r2SCAN+rVV10 predicts that amorphous As27Ge5Se68 (remark: a learned potential made the glass; its conductivities tend to be high) has a minimum thermal conductivity κ_min at 300 K from the Cahill model of 0.25 W/mK, a high-T Cahill-Watson-Pohl minimum thermal conductivity of 0.25 W/mK, a vL of 2.10 km/s and a shear wave velocity of 1.12 km/s.
r2SCAN+rVV10 predicts that melt-quenched amorphous Ge0.36Se0.25As0.2Te0.19 (remark: a learned potential made the glass; its conductivities tend to be high) has a minimum thermal conductivity κ_min at 300 K from the Cahill model of 0.32 W/mK, a high-T Cahill-Watson-Pohl minimum thermal conductivity of 0.33 W/mK, a vL of 2.64 km/s and a shear wave velocity of 1.47 km/s.
r2SCAN+rVV10 gives melt-quenched amorphous Si0.54P0.3Ti0.16O2.15 (remark: a learned potential made the glass) a minimum thermal conductivity κ_min at 300 K from the Cahill model of 0.98 W/mK, a high-T Cahill-Watson-Pohl minimum thermal conductivity of 1.1 W/mK, a vL of 5.24 km/s and a shear wave velocity of 3.17 km/s.
r2SCAN+rVV10 gives melt-quenched amorphous Ta0.54Nb0.21Zr0.15Hf0.1O2.38 (remark: a learned potential made the glass) a minimum thermal conductivity κ_min at 300 K from the Cahill model of 0.82 W/mK, a high-T Cahill-Watson-Pohl minimum thermal conductivity of 0.88 W/mK, a vL of 4.24 km/s and a shear wave velocity of 2.39 km/s.